{"compound": "the gas-phase reaction TeCl(OiPr) → TeCl + OiPr", "method": "a collision-limit estimate on PBE0-D3(BJ)", "remark": "not checked against measurements; spin-orbit coupling is treated only roughly", "upper limit of log10 k∞ (k∞ in s⁻¹) at 200 °C": -5.4, "upper limit of log10 k∞ (k∞ in s⁻¹) at 300 °C": -1.3, "upper limit of log10 k∞ (k∞ in s⁻¹) at 400 °C": 1.6}
{"compound": "the reaction Ru(C6H6)* + O* → Ru(cyclo[CCHCHCHCHCH])* + OH* on Ru(10-15)", "method": "harmonic transition-state theory on rev-vdW-DF2", "remark": "this method missed its lab check on barriers", "log₁₀(k_1/s⁻¹), forward step, per site with θ = 1 for each adsorbed reactant, T = 200 °C": -5.1, "log₁₀(k_1/s⁻¹), forward step, per site with θ = 1 for each adsorbed reactant, T = 300 °C": -2.0, "log₁₀(k_1/s⁻¹), forward step, per site with θ = 1 for each adsorbed reactant, T = 400 °C": 0.2, "log10 of the reverse rate coefficient in s⁻¹ per surface site at 300 °C, for unit coverages of the reacting species": 1.0}
{"compound": "dehydrated a-SiO₂ (1.4 free OH nm⁻², strained and exposed Si)", "system": "reaction GeH4 → GeH3* + H* (opening one of the surface's Si-O bonds), 1.45 nm² cell", "method": "optB88-vdW//r2SCAN+rVV10", "remark": "r2SCAN+rVV10 missed its lab check on barriers; one patch of a glass that a learned potential made; the slab has a lower form", "E_TS − E_IS, with the adsorbed state as initial state (IS) [eV]": 0.58, "energy of the transition state with respect to the separated reactants [eV]": 0.16}
{"compound": "amorphous InGaZnO4 of low density (4.75 g/cm³)", "system": "In atom (neighbours O at 2.06, 2.10, 2.13, 2.18 and 2.23 Å; H at 2.30 Å; nearest metal Ga at 2.90 Å; 2.3 Å from the defect) at interstitial H (charge 0; as H on metal; nearest metals In at 2.3 Å, In at 2.5 Å, In at 2.6 Å, Ga at 2.7 Å and In at 2.8 Å)", "method": "r²SCAN", "remark": "a learned potential made the glass; the structure isn't a minimum in HSE06; this form is never the stable one in HSE06", "spin-up minus spin-down s-electron count in the atomic PAW sphere [electrons]": -0.008, "l = 1 projected spin population in the atom's PAW augmentation sphere [electrons]": -0.002, "d-orbital spin population in the atom's PAW sphere [electrons]": 0.007}